{"formula": "H4K4Mo5O23Se2", "sg": "C2", "case": "fluorine incorporated on the oxygen sublattice (site 1 of 24), sublattice concentration 1/46", "xc": "DFT (LDA)", "computed largest energy gap near the Fermi level [eV]": 2.185, "computed gap between the highest occupied and lowest unoccupied levels [eV]": 0.569}
{"formula": "Al4BaO7", "sg": "Pmn21", "xc": "r2SCAN0", "computed largest energy gap near the Fermi level [eV]": 7.213, "computed gap between the highest occupied and lowest unoccupied levels [eV]": 7.213}
{"formula": "AlIn6P5Sb2", "sg": "P1", "xc": "TM", "computed largest energy gap near the Fermi level [eV]": 0.352, "computed gap between the highest occupied and lowest unoccupied levels [eV]": 0.352}
{"formula": "Cs2NaO4V", "sg": "P21/m", "case": "neutral copper interstitial, 32 atoms per supercell", "xc": "HISS", "computed largest energy gap near the Fermi level [eV]": 3.410, "computed gap between the highest occupied and lowest unoccupied levels [eV]": 0.122, "M_tot per cell [Bohr magnetons]": 1, "maximum site-projected spin moment [Bohr magnetons]": 0.409}
{"formula": "InSSe", "sg": "P21/c", "case": "neutral hydrogen interstitial, 24 atoms per supercell", "xc": "hybrid DFT (HSE06)", "computed largest energy gap near the Fermi level [eV]": 1.087, "computed gap between the highest occupied and lowest unoccupied levels [eV]": 0.000}
{"formula": "Si11Sn", "sg": "P31m", "xc": "hybrid DFT (HSE06)", "computed largest energy gap near the Fermi level [eV]": 0.900, "computed gap between the highest occupied and lowest unoccupied levels [eV]": 0.900}
{"formula": "InN7Sc4Y2", "sg": "Imm2", "xc": "SCAN", "computed largest energy gap near the Fermi level [eV]": 0.812, "computed gap between the highest occupied and lowest unoccupied levels [eV]": 0.812}
{"formula": "Ga5InS4Se2", "sg": "Cm", "xc": "HSE06+D3(BJ)", "computed largest energy gap near the Fermi level [eV]": 2.044, "computed gap between the highest occupied and lowest unoccupied levels [eV]": 2.044}